{"formula": "Hf2Rh3Cd intermetallic", "sg": "No. 123", "case": "(001) surface", "xc": "DFT-r2SCAN", "r2SCAN-calculated adsorption energy E_ads for H2O [eV]": -0.46, "r2SCAN-calculated adsorption energy E_ads for NH3 [eV]": -0.52, "r2SCAN adsorption energy difference (H2O minus NH3) [eV]": 0.058}
{"formula": "La2SbCl2", "sg": "No. 164", "case": "(0001) surface", "xc": "DFT-r2SCAN", "r2SCAN-calculated adsorption energy E_ads for H2O [eV]": -0.54}
{"formula": "B20 CoSi", "sg": "No. 198", "case": "(110) surface, slab: large", "xc": "DFT-r2SCAN", "r2SCAN-calculated adsorption energy E_ads for H2O [eV]": -0.26, "r2SCAN-calculated adsorption energy E_ads for NH3 [eV]": -0.67, "r2SCAN adsorption energy difference (H2O minus NH3) [eV]": 0.403}
{"formula": "G-phase Ni16V6Si7", "case": "(111) surface", "xc": "DFT-r2SCAN", "r2SCAN-calculated adsorption energy E_ads for H2O [eV]": -0.88, "r2SCAN-calculated adsorption energy E_ads for NH3 [eV]": -1.22, "r2SCAN adsorption energy difference (H2O minus NH3) [eV]": 0.34}
{"formula": "CeTmRu", "sg": "Pnma", "case": "(001) surface, slab: large", "xc": "DFT-r2SCAN", "r2SCAN-calculated adsorption energy E_ads for H2O [eV]": -0.99, "r2SCAN-calculated adsorption energy E_ads for NH3 [eV]": -1.01, "r2SCAN adsorption energy difference (H2O minus NH3) [eV]": 0.019}
{"formula": "Ir5Mg2SiB2", "sg": "No. 127", "case": "(110) surface", "xc": "DFT-r2SCAN", "r2SCAN-calculated adsorption energy E_ads for H2O [eV]": -1.02, "r2SCAN-calculated adsorption energy E_ads for NH3 [eV]": -1.01, "r2SCAN adsorption energy difference (H2O minus NH3) [eV]": -0.007}
{"formula": "Ag6ZnIn3 intermetallic", "sg": "No. 11", "case": "(101) surface", "xc": "DFT-r2SCAN", "r2SCAN-calculated adsorption energy E_ads for H2O [eV]": -0.25, "r2SCAN-calculated adsorption energy E_ads for NH3 [eV]": -0.46, "r2SCAN adsorption energy difference (H2O minus NH3) [eV]": 0.216}
{"formula": "Fe3Co4Ga", "sg": "P4/mmm", "case": "(100) surface", "xc": "DFT-r2SCAN", "r2SCAN-calculated adsorption energy E_ads for H2O [eV]": -0.50, "r2SCAN-calculated adsorption energy E_ads for NH3 [eV]": -0.88, "r2SCAN adsorption energy difference (H2O minus NH3) [eV]": 0.378}
{"formula": "ErFe3Co2 intermetallic", "sg": "No. 191", "case": "(0001) surface, slab: large", "xc": "DFT-r2SCAN", "r2SCAN-calculated adsorption energy E_ads for H2O [eV]": -0.85, "r2SCAN-calculated adsorption energy E_ads for NH3 [eV]": -1.02, "r2SCAN adsorption energy difference (H2O minus NH3) [eV]": 0.168}
{"formula": "molybdenum aluminum silicide (Mo3Al2Si4)", "sg": "No. 5", "case": "(001) surface", "xc": "DFT-r2SCAN", "r2SCAN-calculated adsorption energy E_ads for H2O [eV]": -0.73, "r2SCAN-calculated adsorption energy E_ads for NH3 [eV]": -1.15, "r2SCAN adsorption energy difference (H2O minus NH3) [eV]": 0.417}
{"formula": "iron cobalt silicide (FeCo2Si2)", "sg": "No. 51", "case": "(001) surface", "xc": "DFT-r2SCAN", "r2SCAN-calculated adsorption energy E_ads for H2O [eV]": -0.55, "r2SCAN-calculated adsorption energy E_ads for NH3 [eV]": -0.79, "r2SCAN adsorption energy difference (H2O minus NH3) [eV]": 0.245}
{"formula": "Cu8Ag intermetallic", "sg": "No. 139", "case": "(001) surface", "xc": "DFT-r2SCAN", "r2SCAN-calculated adsorption energy E_ads for H2O [eV]": -0.39, "r2SCAN-calculated adsorption energy E_ads for NH3 [eV]": -0.70, "r2SCAN adsorption energy difference (H2O minus NH3) [eV]": 0.318}